When Al₂SbO₆ in P4₂/mnm, tetragonal is calculated with r2SCAN meta-GGA, the states at the Fermi level per eV per atom of its element (Al 3p) is 0.005, the states at the Fermi level per eV per atom of its element (Sb 5s) is 0.00, the states at the Fermi level per eV per atom of its element (Sb 5p) is 0.013 and the states at the Fermi level per eV per atom of its element (O 2p) is 0.60.
We ran r2SCAN meta-GGA on intermetallic MgCu₅In₂ in P4/mmm, tetragonal and found that its electrons per atom (filled shells, Cu 3d) is 9.8, its band centre from the Fermi level (filled shells, Cu 3d) is -3.31 eV, its electrons per atom (filled shells, In 5s) is 1.4, its band centre from the Fermi level (filled shells, In 5s) is -6.53 eV, its electrons per atom (filled shells, In 5p) is 3.1 and its band centre from the Fermi level (filled shells, In 5p) is -3.47 eV.
We ran r2SCAN meta-GGA on Zr2Co3Ga in P63/mmc and found that its resistivity times mean free path along worst axis is 43.7 ×10⁻¹⁶ Ω m².
We ran r2SCAN meta-GGA on intermetallic Au₂PdAl in Cmcm, orthorhombic and found that its permittivity at 633 nm (ε1) is -9.8 and its permittivity at 633 nm (ε2) is 17.